Calculations on the reaction Zr-O + H2S → Zr-SH + H-O of one molecule with one Zr-O bond in amorphous-phase ZrO₂ (for one 2.04 Å Zr–O linkage taken as typical, its attacked Zr starting with 6 bonds to O and its outgoing O with 3 to Zr at 106° and 142° to the linkage, once the molecule has reacted) with r2SCAN+rVV10 (remark: a learned potential made the glass; other bonds change too; the attacked bond doesn't fully break) yield a Bader charge of the attacked Zr of 2.64 e, a Bader charge of the leaving O of -1.35 e, a Bader charge of the molecule's S of -0.56 e and a Bader charge of the transferred H of 0.63 e.